DFT results

* α-quartz SiO<sub>2</sub> in P3<sub>2</sub>21, no. 154, nitrogen-for-oxygen substitution neighboring a sulfur-for-oxygen substitution (N<sub>O</sub>–S<sub>O</sub>), C1 geometry, q = 0: RPBE at r2SCAN's lattice mean separation of the defect's nitrogen atom from 2 neighbouring silicon atoms 1.686 angstrom
* 4H-SiC, chlorine-for-carbon substitution neighboring a nitrogen interstitial (Cl<sub>C</sub>–N<sub>i</sub>), polytype 4H, total charge Q = 0, local symmetry Cs: PBEsol at r2SCAN's lattice mean separation of the defect's nitrogen atom from 2 neighbouring silicon atoms 1.705 angstrom
* Si<sub>2</sub>N<sub>2</sub>O in Cmc2<sub>1</sub>, no. 36, nitrogen-on-oxygen antisite defect neighboring an oxygen vacancy (N<sub>O</sub>–V<sub>O</sub>), defect charge +1, Cs point symmetry: PBEsol at r2SCAN's lattice (remark: the structure may be metastable in r2SCAN) mean separation of the defect's nitrogen atom from 2 neighbouring silicon atoms 1.620 angstrom
* Si, substitutional antimony neighboring a nitrogen interstitial (Sb<sub>Si</sub>–N<sub>i</sub>), defect charge 0, Cs point symmetry: HSE06 at r2SCAN's lattice average distance between the defect N and its 2 neighbouring Si atoms in a supercell of 64 lattice sites sampled at a single k-point 1.717 angstrom